First-principles data

| formula | symmetry | theory | result |
|---|---|---|---|
| orthorhombic BaLaCuSi₃ | No. 69 | DFT (r2SCAN) | resistivity times mean free path along worst axis 50.8 ×10⁻¹⁶ Ω m² |
| hexagonal LiYbBi | No. 186 | r2SCAN+rVV10 | resistivity times mean free path along worst axis 192 ×10⁻¹⁶ Ω m² |
| tetragonal SrCuZn₆ | No. 123 | DFT (r2SCAN) | resistivity times mean free path along worst axis 14.9 ×10⁻¹⁶ Ω m² |
| FeNi2Au | Pmmm | DFT (r2SCAN) | resistivity times mean free path along worst axis 14.4 ×10⁻¹⁶ Ω m²; spin polarisation of current 66 % |